Computed values

[HSE06] ordered Mg0.6Hg0.2Zn0.2S (space group R3m): density ρ = 3.647 g/cm^3, average nearest-neighbor distance ⟨d_NN⟩ = 2.431 Å, a-axis lattice constant = 4.005 Å, c lattice constant = 49.08 Å, ⟨d⟩ from the Mg site to its 4 NNs = 2.446 Å
[PBEsol] Fe2CoPdNi4 (space group P4/mmm): density ρ = 9.486 g/cm^3, average nearest-neighbor distance ⟨d_NN⟩ = 2.475 Å, a-axis lattice constant = 3.545 Å, c lattice constant = 7.129 Å, ⟨d⟩ from the Co site to its 12 NNs = 2.479 Å
[PBEsol] ZnSnCl6 (space group R-3): density ρ = 3.629 g/cm^3, average nearest-neighbor distance ⟨d_NN⟩ = 2.454 Å, a-axis lattice constant = 6.140 Å, c lattice constant = 16.68 Å, ⟨d⟩ from the Cl site to its 2 NNs = 2.458 Å
[r2SCAN] Y3LuS4Te2 (space group P-1), P-1 chemical order, 36% hetero-pairs: density ρ = 4.603 g/cm^3, average nearest-neighbor distance ⟨d_NN⟩ = 2.766 Å, a-axis lattice constant = 7.502 Å, b = 8.338 Å, c lattice constant = 10.64 Å
[PBEsol] Zr2CrIr2CuGa2 (space group P-4m2): density ρ = 11.25 g/cm^3, average nearest-neighbor distance ⟨d_NN⟩ = 2.696 Å, a-axis lattice constant = 4.412 Å, c lattice constant = 6.232 Å, ⟨d⟩ from the Zr site to its 8 NNs = 2.701 Å
[PBEsol] wurtzite BeTe (space group P63mc): density ρ = 5.136 g/cm^3, average nearest-neighbor distance ⟨d_NN⟩ = 2.427 Å, a-axis lattice constant = 3.953 Å, c lattice constant = 6.528 Å, ⟨d⟩ from the Be site to its 4 NNs = 2.430 Å; vs experiment: BeTe (zincblende, F-43m): density = 5.09 g/cm³ (calculated density)
[PBEsol] Pb2MnMoO6 (space group I4/m): density ρ = 8.912 g/cm^3, average nearest-neighbor distance ⟨d_NN⟩ = 2.077 Å, a-axis lattice constant = 5.382 Å, c lattice constant = 8.508 Å, ⟨d⟩ from the Pb site to its 12 NNs = 2.808 Å
[PBEsol] Pd5Li2Sb (space group I4/mmm): density ρ = 9.728 g/cm^3, average nearest-neighbor distance ⟨d_NN⟩ = 2.599 Å, a-axis lattice constant = 4.148 Å, c lattice constant = 13.25 Å, ⟨d⟩ from the Li site to its 12 NNs = 2.682 Å
[r2SCAN] ordered Sn0.5Ge0.5Se (space group Fd-3m): density ρ = 5.895 g/cm^3, average nearest-neighbor distance ⟨d_NN⟩ = 2.877 Å, a-axis lattice constant = 11.63 Å
[PBEsol] Ce2CuO4 (space group I4/mmm): density ρ = 7.495 g/cm^3, average nearest-neighbor distance ⟨d_NN⟩ = 2.170 Å, a-axis lattice constant = 3.919 Å, c lattice constant = 11.77 Å, ⟨d⟩ from the Ce site to its 4 NNs = 2.327 Å
[r2SCAN+D3(BJ)] LiYI4 (space group P-1): density ρ = 4.507 g/cm^3, average nearest-neighbor distance ⟨d_NN⟩ = 2.965 Å, a-axis lattice constant = 8.560 Å, b = 9.567 Å, c lattice constant = 12.12 Å
[HSE06] CuZn2AlTe4 (space group C2): density ρ = 5.384 g/cm^3, average nearest-neighbor distance ⟨d_NN⟩ = 2.615 Å
[r2SCAN+D3(BJ)] ordered Hf0.5Ti0.5Te2 (space group P2/c): density ρ = 7.050 g/cm^3, average nearest-neighbor distance ⟨d_NN⟩ = 2.797 Å
[PBEsol] ordered Mg0.4Cd0.4Zn0.2Se (space group Cm): density ρ = 4.655 g/cm^3, average nearest-neighbor distance ⟨d_NN⟩ = 2.533 Å, a-axis lattice constant = 13.90 Å, b = 4.194 Å, c lattice constant = 10.30 Å, angle β between the conventional lattice vectors a and c = 119.3 deg
[r2SCAN] Ag2Sn3PbAs6 (space group P1): density ρ = 6.015 g/cm^3, average nearest-neighbor distance ⟨d_NN⟩ = 2.588 Å, a-axis lattice constant = 7.410 Å, b = 7.439 Å, c lattice constant = 7.470 Å, ⟨d⟩ from the Pb site to its 4 NNs = 2.748 Å
[r2SCAN] CuCr5Se8 (space group F-43m), biaxial ε_∥ = +1.2%, (001) plane: density ρ = 5.486 g/cm^3, average nearest-neighbor distance ⟨d_NN⟩ = 2.450 Å, min. Cr–1NN distance = 2.441 Å, longest center-to-vertex distance in the Cr coordination polyhedron = 2.561 Å, relative change in the (001) interplanar spacing = -2.041 %
[r2SCAN] Ge2TiTe4 (space group C2/m): density ρ = 5.816 g/cm^3, average nearest-neighbor distance ⟨d_NN⟩ = 2.792 Å, a-axis lattice constant = 15.37 Å, b = 4.012 Å, c lattice constant = 7.329 Å, angle β between the conventional lattice vectors a and c = 117.3 deg
[r2SCAN] ordered Hg0.75Zn0.25S0.25Te0.75 (space group R3m): density ρ = 7.161 g/cm^3, average nearest-neighbor distance ⟨d_NN⟩ = 2.669 Å, a-axis lattice constant = 4.457 Å, c lattice constant = 43.75 Å, ⟨d⟩ from the Hg site to its 4 NNs = 2.753 Å
[HSE06] Mg2TiSiN4 (space group Pmc21): density ρ = 3.310 g/cm^3, average nearest-neighbor distance ⟨d_NN⟩ = 1.859 Å, a-axis lattice constant = 6.396 Å, b = 5.703 Å, c lattice constant = 4.967 Å
[r2SCAN+D3(BJ)] Nb2VS4Te2 (space group P3m1): density ρ = 5.257 g/cm^3, average nearest-neighbor distance ⟨d_NN⟩ = 2.547 Å, a-axis lattice constant = 3.393 Å, c lattice constant = 19.65 Å, ⟨d⟩ from the Nb site to its 6 NNs = 2.486 Å
[PBEsol] ordered In0.25Al0.75As (space group P2/c): density ρ = 5.328 g/cm^3, average nearest-neighbor distance ⟨d_NN⟩ = 2.609 Å, a-axis lattice constant = 6.564 Å, b = 7.598 Å, c lattice constant = 6.573 Å, angle β between the conventional lattice vectors a and c = 109.6 deg
[r2SCAN] RuCo4NiGa2 (space group R-3m): density ρ = 9.383 g/cm^3, average nearest-neighbor distance ⟨d_NN⟩ = 2.446 Å, a-axis lattice constant = 4.063 Å, c lattice constant = 19.87 Å, ⟨d⟩ from the Ga site to its 14 NNs = 2.651 Å
[r2SCAN] ordered GeS0.25Se0.25Te0.5 (space group C2/m): density ρ = 5.773 g/cm^3, average nearest-neighbor distance ⟨d_NN⟩ = 2.813 Å, a-axis lattice constant = 13.40 Å, b = 4.066 Å, c lattice constant = 7.043 Å, angle β between the conventional lattice vectors a and c = 100.1 deg
[PBEsol] RbLiCuSe2 (space group I-4m2): density ρ = 4.689 g/cm^3, average nearest-neighbor distance ⟨d_NN⟩ = 2.661 Å, a-axis lattice constant = 4.074 Å, c lattice constant = 13.39 Å, ⟨d⟩ from the Cu site to its 4 NNs = 2.452 Å
[r2SCAN] NaLi3PtO4 (space group P1), Cm chemical order, 54% hetero-pairs: density ρ = 5.210 g/cm^3, average nearest-neighbor distance ⟨d_NN⟩ = 1.941 Å
[r2SCAN] SbAgSe2 (space group R-3m): density ρ = 6.746 g/cm^3, average nearest-neighbor distance ⟨d_NN⟩ = 2.869 Å, a-axis lattice constant = 4.099 Å, c lattice constant = 19.67 Å, ⟨d⟩ from the Sb site to its 6 NNs = 2.898 Å; vs experiment: density = 6.6 g/cm³ (rhombohedral)
[r2SCAN] Zr5IrIn4 (space group P4/mmm): density ρ = 8.733 g/cm^3, average nearest-neighbor distance ⟨d_NN⟩ = 3.031 Å, a-axis lattice constant = 3.110 Å, c lattice constant = 21.78 Å, mean distance between the Zr site and its first-shell neighbors = 3.082 Å
[r2SCAN] Hf3Sn (space group Pm-3m): density ρ = 12.66 g/cm^3, average nearest-neighbor distance ⟨d_NN⟩ = 3.119 Å, a-axis lattice constant = 4.411 Å, ⟨d⟩ from the Hf site to its 12 NNs = 3.119 Å
[r2SCAN] Cd3SbI3 (space group Pm): density ρ = 4.788 g/cm^3, average nearest-neighbor distance ⟨d_NN⟩ = 2.814 Å, a-axis lattice constant = 7.668 Å, b = 4.760 Å, c lattice constant = 7.982 Å, angle β between the conventional lattice vectors a and c = 91.44 deg
[r2SCAN] Cu2SnAs2 (space group I-42d): density ρ = 6.395 g/cm^3, average nearest-neighbor distance ⟨d_NN⟩ = 2.442 Å, a-axis lattice constant = 7.023 Å, c lattice constant = 8.332 Å, ⟨d⟩ from the Sn site to its 4 NNs = 2.629 Å
[r2SCAN] ordered Fr2MgTe0.5Se1.5 (space group Cm): density ρ = 5.257 g/cm^3, average nearest-neighbor distance ⟨d_NN⟩ = 3.077 Å, a-axis lattice constant = 16.46 Å, b = 6.953 Å, c lattice constant = 7.944 Å, angle β between the conventional lattice vectors a and c = 114.9 deg
[r2SCAN] CoNiV2Sb4 (space group P-31m): density ρ = 8.066 g/cm^3, average nearest-neighbor distance ⟨d_NN⟩ = 2.581 Å, a-axis lattice constant = 6.493 Å, c lattice constant = 11.95 Å